- Fe2CoNiB4 (Pm), 1 + 1 superlattice: AM05 (remark: doubtful: it includes the strain energy of another functional's geometry) formation energy per atom -0.43 eV atom⁻¹
- Mn$_2$Cu$_2$Cd$_2$AlIn (P4mm, #99), 1:1 superlattice: DFT (LDA) (remark: doubtful: it includes the strain energy of another functional's geometry) formation energy per atom 0.14 eV atom⁻¹
- K$_2$ClI (R$\bar{3}$m, #166): MACE-MPA-0 (machine-learned potential) formation energy per atom -1.83 eV atom⁻¹
- CoCuAl2 (P4/mmm): PET-OMat-S (machine-learned potential) formation energy per atom -0.41 eV atom⁻¹
- ZrTi$_2$PdSi$_4$ (Pm, #6): PET-OMat-S (machine-learned potential) formation energy per atom -0.61 eV atom⁻¹
- Cu$_6$GaSn (P$\bar{3}$m1, #164), 2:2 superlattice: DFT-PBE formation energy per atom -0.04 eV atom⁻¹
- HgZnSeTe (R3m, #160): RPBE (remark: doubtful: it includes the strain energy of another functional's geometry) formation energy per atom -0.25 eV atom⁻¹
- V$_2$CP MAX phase (P6$_3$/mmc, #194): PET-OMAD-S (machine-learned potential) formation energy per atom -0.80 eV atom⁻¹
- Cd$_2$ZnHgS$_2$Se$_2$ (P3m1, #156), 3:3 superlattice: AM05 formation energy per atom -0.50 eV atom⁻¹
- HgZnSiSe4 (I-4): PET-OMAD-S (machine-learned potential) formation energy per atom -0.42 eV atom⁻¹
- CdZn3SeSTe2 (P3m1), 1 + 1 superlattice: DFT-r2SCAN formation energy per atom -0.63 eV atom⁻¹
- Ag$_3$Au$_3$InSn (P$\bar{6}$m2, #187), 3:3 superlattice: PET-OMAD-S (machine-learned potential) formation energy per atom -0.08 eV atom⁻¹
- Mo$_2$SSe$_2$Te (Pm, #6): rev-vdW-DF2 formation energy per atom -0.64 eV atom⁻¹
- BaMg$_2$Bi$_2$ (P$\bar{3}$m1, #164): DFT-PBEsol (remark: doubtful: it includes the strain energy of another functional's geometry) formation energy per atom -0.64 eV atom⁻¹
- InAlO$_3$ (P6$_3$/mmc, #194): RPBE (remark: doubtful: it includes the strain energy of another functional's geometry) formation energy per atom -2.08 eV atom⁻¹
- PdCoGeSi (Pm, #6): MACE-MPA-0 (machine-learned potential) formation energy per atom -0.38 eV atom⁻¹